Computed values

Q: What does DLPNO-CCSD(T)/CBS//B3LYP-D4 plus ωB97M-V/SMD solvation give for the aqueous reaction HF + GeH3(GeH3) → GeH3F + GeH4 (undissociated molecules at 1 mol/L in pure water, no explicit solvent) (remark: checked against only a few measurements; the continuum hydrates HF too weakly)?
A: The free-energy change ΔG from reactants to products at 25 °C is -18.4 kJ/mol.

Q: What does PBE0-D3(BJ)/SMD//B3LYP-D4 give for the aqueous reaction H3PO4 + Al(OH)2(NHAl(OH)2(H2O))(H2O) → P(O)(OH)2(OAl(OH)2(H2O)) + Al(OH)2(NH2)(H2O) (non-ionized species at 1 mol·L⁻¹ in pure water, solvent not modeled explicitly) (remark: checked against only a few measurements)?
A: The free-energy change ΔG from reactants to products at 25 °C is -68.0 kJ/mol.

Q: What does DLPNO-CCSD(T)/CBS//B3LYP-D4 plus ωB97M-V/SMD solvation give for the transformation of H₂O₂ plus GeHF(SiH₃)₂ into H₂O plus GeHF(SiH₃)(OSiH₃) under aqueous conditions (non-ionized species at 1 mol·L⁻¹ in pure water, solvent not modeled explicitly) (remark: checked against only a few measurements)?
A: The free-energy change ΔG from reactants to products at 25 °C is -451.8 kJ/mol.

Q: What does LC-ωPBE-D3(BJ)/SMD//B3LYP-D4 give for the solution-phase reaction Zr(OH)₃(NHZr(OH)₃) + H₃PO₄ = Zr(OH)₃(OP(O)(OH)₂) + Zr(OH)₃(NH₂) (as written, in water) (non-ionized species at 1 mol·L⁻¹ in pure water, solvent not modeled explicitly) (remark: checked against only a few measurements)?
A: The free-energy change ΔG from reactants to products at 25 °C is -101.1 kJ/mol.

Task: estimate the LC-ωPBE-D3(BJ)/SMD//B3LYP-D4 result for the transformation of HF plus GeH(OH)(GeH₃)₂ into H₂O plus GeHF(GeH₃)₂ under aqueous conditions (non-ionized species at 1 mol·L⁻¹ in pure water, solvent not modeled explicitly) (remark: checked against only a few measurements; the continuum hydrates HF too weakly).
Answer: free-energy change ΔG from reactants to products at 25 °C -32.4 kJ/mol

Task: estimate the ωB97M-V/C-PCM//B3LYP-D4 result for the transformation of HBr plus InCl₂(SbH₂)(H₂O) into InBrCl₂(H₂O) plus SbH₃ under aqueous conditions (non-ionized species at 1 mol·L⁻¹ in pure water, solvent not modeled explicitly) (remark: checked against only a few measurements).
Answer: free-energy change ΔG from reactants to products at 25 °C -28.1 kJ/mol

Q: What does ωB97M-V/C-PCM//B3LYP-D4 give for the aqueous reaction H2O + SiH(GeH3)2(SiH3) → SiH(OH)(GeH3)(SiH3) + GeH4 (undissociated molecules at 1 mol/L in pure water, no explicit solvent) (remark: checked against only a few measurements)?
A: The free-energy change ΔG from reactants to products at 25 °C is -51.4 kJ/mol.

Task: estimate the ωB97M-V/SMD//B3LYP-D4 result for the aq. reaction forming ZrF(OH)₂(OOH) plus Zr(OH)₄ from H₂O₂ plus Zr(OH)₃(OZrF(OH)₂) (non-ionized species at 1 mol·L⁻¹ in pure water, solvent not modeled explicitly) (remark: checked against only a few measurements).
Answer: free-energy change ΔG from reactants to products at 25 °C 5.1 kJ/mol and electronic energy difference ΔEel (products minus reactants) 17.1 kJ/mol

Q: What does ωB97M-V/C-PCM//B3LYP-D4 give for the aqueous reaction NH3 + SiH(OSiH3)3 → Si(NH2)(OSiH3)3 + H2 (undissociated molecules at 1 mol/L in pure water, no explicit solvent) (remark: checked against only a few measurements)?
A: The free-energy change ΔG from reactants to products at 25 °C is -42.7 kJ/mol.

Q: What does DLPNO-CCSD(T)/CBS//B3LYP-D4 plus ωB97M-V/SMD solvation give for the aqueous reaction H2O2 + GeH(OH)2(GeH3) → H2O + GeH(OH)2(OGeH3) (undissociated molecules at 1 mol/L in pure water, no explicit solvent) (remark: checked against only a few measurements)?
A: The free-energy change ΔG from reactants to products at 25 °C is -381.3 kJ/mol.

Q: What does ωB97M-V/C-PCM//B3LYP-D4 give for the aqueous reaction SiF(NHSiH3)3 + NH2OH → SiF(ONH2)(NHSiH3)2 + SiH3(NH2) (undissociated molecules at 1 mol/L in pure water, no explicit solvent) (remark: checked against only a few measurements)?
A: The free-energy change ΔG from reactants to products at 25 °C is -21.7 kJ/mol.

Q: What does r2SCAN-D4/SMD//B3LYP-D4 give for the aq. reaction forming Ta(O)(OH)₂(NH₂) plus Ta(O)(OH)₂(OOH) from H₂O₂ plus Ta(O)(OH)₂(NHTa(O)(OH)₂) (non-ionized species at 1 mol·L⁻¹ in pure water, solvent not modeled explicitly) (remark: checked against only a few measurements)?
A: The free-energy change ΔG from reactants to products at 25 °C is -38.7 kJ/mol.

Q: What does PBE0-D3(BJ)/SMD//B3LYP-D4 give for the aqueous reaction HF + SiF3(CH(SiH3)2) → SiF4 + SiH3(CH2SiH3) (undissociated molecules at 1 mol/L in pure water, no explicit solvent) (remark: checked against only a few measurements; the continuum hydrates HF too weakly)?
A: The free-energy change ΔG from reactants to products at 25 °C is -88.4 kJ/mol.

Q: What does PBE0-D3(BJ)/SMD//B3LYP-D4 give for the reaction between HF and Y(OH)₂(OYF(OH)(H₂O))(H₂O) in water yielding YF₂(OH)(H₂O) and Y(OH)₃(H₂O) (non-ionized species at 1 mol·L⁻¹ in pure water, solvent not modeled explicitly) (remark: checked against only a few measurements; the continuum hydrates HF too weakly)?
A: The free-energy change ΔG from reactants to products at 25 °C is -25.9 kJ/mol.

Task: estimate the ωB97M-V/C-PCM//B3LYP-D4 result for the transformation of SiHF(GeH₃)₂ plus H₂O into SiF(OH)(GeH₃)₂ plus H₂ under aqueous conditions (non-ionized species at 1 mol·L⁻¹ in pure water, solvent not modeled explicitly) (remark: checked against only a few measurements).
Answer: free-energy change ΔG from reactants to products at 25 °C -84.8 kJ/mol

Task: estimate the ωB97M-V/C-PCM//B3LYP-D4 result for the aqueous reaction H3PO4 + Ti(OH)3(OTiF(OH)2) → TiF(OH)2(OP(O)(OH)2) + Ti(OH)4 (non-ionized species at 1 mol·L⁻¹ in pure water, solvent not modeled explicitly) (remark: checked against only a few measurements).
Answer: free-energy change ΔG from reactants to products at 25 °C 7.8 kJ/mol

Q: What does ωB97M-V/SMD//B3LYP-D4 give for the aqueous reaction HF + SiH3(GeH3) → GeH3F + SiH4 (undissociated molecules at 1 mol/L in pure water, no explicit solvent) (remark: checked against only a few measurements; the continuum hydrates HF too weakly)?
A: The free-energy change ΔG from reactants to products at 25 °C is -43.1 kJ/mol and the electronic energy difference ΔEel (products minus reactants) is -36.3 kJ/mol.

Task: estimate the ωB97M-V/SMD//B3LYP-D4 result for the transformation of HCl plus GeCl₂(OH)(OGeH₃) into GeH₃(OH) plus GeCl₃(OH) under aqueous conditions (non-ionized species at 1 mol·L⁻¹ in pure water, solvent not modeled explicitly) (remark: checked against only a few measurements).
Answer: free-energy change ΔG from reactants to products at 25 °C -19.1 kJ/mol and electronic energy difference ΔEel (products minus reactants) -16.2 kJ/mol

Task: estimate the ωB97M-V/C-PCM//B3LYP-D4 result for the aqueous reaction HF + Si(OH)3(OSi(OH)(OSi(OH)3)2) → Si(OH)4 + Si(OH)3(OSiF(OH)(OSi(OH)3)) (non-ionized species at 1 mol·L⁻¹ in pure water, solvent not modeled explicitly) (remark: checked against only a few measurements).
Answer: free-energy change ΔG from reactants to products at 25 °C -14.5 kJ/mol

Task: estimate the r2SCAN-D4/SMD//B3LYP-D4 result for the aqueous reaction H3PO4 + Sn(OH)2(CH3)(OSn(OH)2(CH3)) → Sn(OH)3(CH3) + Sn(OH)2(CH3)(OP(O)(OH)2) (undissociated molecules at 1 mol/L in pure water, no explicit solvent) (remark: checked against only a few measurements).
Answer: free-energy change ΔG from reactants to products at 25 °C -27.5 kJ/mol

Task: estimate the PBE0-D3(BJ)/SMD//B3LYP-D4 result for the transformation of CH₃C(O)OOH plus Ge(OH)(GeH₃)(SiH₃)₂ into CH₃COOH plus Ge(OH)(SiH₃)₂(OGeH₃) under aqueous conditions (non-ionized species at 1 mol·L⁻¹ in pure water, solvent not modeled explicitly) (remark: checked against only a few measurements).
Answer: free-energy change ΔG from reactants to products at 25 °C -343.3 kJ/mol

Task: estimate the r2SCAN-D4/SMD//B3LYP-D4 result for the transformation of H₂O₂ plus SiH(OH)₂(GeH₃) into H₂O plus SiH(OH)₂(OGeH₃) under aqueous conditions (non-ionized species at 1 mol·L⁻¹ in pure water, solvent not modeled explicitly) (remark: checked against only a few measurements).
Answer: free-energy change ΔG from reactants to products at 25 °C -466.1 kJ/mol

Q: What does r2SCAN-D4/SMD//B3LYP-D4 give for the transformation of H₂O₂ plus GaCl₂(NH₂)(H₂O) into GaCl₂(ONH₂)(H₂O) plus H₂O under aqueous conditions (non-ionized species at 1 mol·L⁻¹ in pure water, solvent not modeled explicitly) (remark: checked against only a few measurements)?
A: The free-energy change ΔG from reactants to products at 25 °C is -75.4 kJ/mol.

Q: What does PBE0-D3(BJ)/SMD//B3LYP-D4 give for the transformation of HCl plus GeF(OH)₃ into HF plus GeCl(OH)₃ under aqueous conditions (non-ionized species at 1 mol·L⁻¹ in pure water, solvent not modeled explicitly) (remark: checked against only a few measurements; the continuum hydrates HF too weakly)?
A: The free-energy change ΔG from reactants to products at 25 °C is -10.8 kJ/mol.

Task: estimate the r2SCAN-D4/SMD//B3LYP-D4 result for the aqueous reaction CH3C(O)OOH + Si2H6 → CH3COOH + SiH3(OSiH3) (undissociated molecules at 1 mol/L in pure water, no explicit solvent) (remark: checked against only a few measurements).
Answer: free-energy change ΔG from reactants to products at 25 °C -483.1 kJ/mol

Q: What does DLPNO-CCSD(T)/CBS//B3LYP-D4 plus ωB97M-V/SMD solvation give for the aqueous reaction HF + SiH2(OH)(SiH2OH) → SiH2F(OH) + SiH3(OH) (undissociated molecules at 1 mol/L in pure water, no explicit solvent) (remark: checked against only a few measurements; the continuum hydrates HF too weakly)?
A: The free-energy change ΔG from reactants to products at 25 °C is -158.5 kJ/mol.

Task: estimate the LC-ωPBE-D3(BJ)/SMD//B3LYP-D4 result for the aq. reaction forming TiCl(NH₂)₃ plus Ti(NH₂)₄ from HCl plus Ti(NH₂)₃(NHTi(NH₂)₃) (non-ionized species at 1 mol·L⁻¹ in pure water, solvent not modeled explicitly) (remark: checked against only a few measurements).
Answer: free-energy change ΔG from reactants to products at 25 °C -95.3 kJ/mol

Q: What does PBE0-D3(BJ)/SMD//B3LYP-D4 give for the reaction HF + [SiH₂(BH₃)(SiH₂OH)]⁻ → SiH₂F(OH) + [SiH₃(BH₃)]⁻ in aqueous solution (non-ionized species at 1 mol·L⁻¹ in pure water, solvent not modeled explicitly) (remark: ωB97M-V favors borates' fluorination far too much, to judge by measurements; the continuum hydrates HF too weakly; continuum solvation is poor at so high a charge)?
A: The free-energy change ΔG from reactants to products at 25 °C is -125.6 kJ/mol.

Task: estimate the ωB97M-V/C-PCM//B3LYP-D4 result for the reaction between H₂O₂ and Y(OH)₂(OY(OH)₂(H₂O))(H₂O) in water yielding Y(OH)₂(OOH)(H₂O) and Y(OH)₃(H₂O) (non-ionized species at 1 mol·L⁻¹ in pure water, solvent not modeled explicitly) (remark: checked against only a few measurements).
Answer: free-energy change ΔG from reactants to products at 25 °C 32.7 kJ/mol

Q: What does LC-ωPBE-D3(BJ)/SMD//B3LYP-D4 give for the aqueous reaction HF + SiH(OH)3 → SiF(OH)3 + H2 (undissociated molecules at 1 mol/L in pure water, no explicit solvent) (remark: checked against only a few measurements; the continuum hydrates HF too weakly)?
A: The free-energy change ΔG from reactants to products at 25 °C is -117.7 kJ/mol.

Task: estimate the LC-ωPBE-D3(BJ)/SMD//B3LYP-D4 result for the aqueous reaction HF + SiH2F(SiH3) → SiH2F2 + SiH4 (undissociated molecules at 1 mol/L in pure water, no explicit solvent) (remark: checked against only a few measurements; the continuum hydrates HF too weakly).
Answer: free-energy change ΔG from reactants to products at 25 °C -132.2 kJ/mol

Task: estimate the r2SCAN-D4/SMD//B3LYP-D4 result for the aqueous reaction NH3 + GeH2(GeH3)2 → GeH4 + GeH2(NH2)(GeH3) (undissociated molecules at 1 mol/L in pure water, no explicit solvent) (remark: checked against only a few measurements).
Answer: free-energy change ΔG from reactants to products at 25 °C 39.5 kJ/mol